Computed values

Crystal  Symmetry  Method  Result
Ca2YSbO6  Pc  r2SCAN  high-frequency dielectric constant ε∞ 3.68; ionic dielectric constant 17.7; real part of the refractive index 1.92; refractive index anisotropy (Δn) 0.037; reflectance R (hν < Eg) 0.099; electronic polarisability 14.7 Å³ per formula unit
TlCd(NO2)3  R3  HSE06  high-frequency dielectric constant ε∞ 3.08; real part of the refractive index 1.75; refractive index anisotropy (Δn) 0.001; reflectance R (hν < Eg) 0.075; electronic polarisability 15.0 Å³ per formula unit
Si7C  P-43m  HSE06  high-frequency dielectric constant ε∞ 11.7; real part of the refractive index 3.42; refractive index anisotropy (Δn) 0.000; reflectance R (hν < Eg) 0.300; electronic polarisability 25.8 Å³ per formula unit
KCd(CO3)F  P-6c2  r2SCAN  high-frequency dielectric constant ε∞ 2.52; ionic dielectric constant 5.05; real part of the refractive index 1.59; refractive index anisotropy (Δn) 0.129; reflectance R (hν < Eg) 0.051; electronic polarisability 8.12 Å³ per formula unit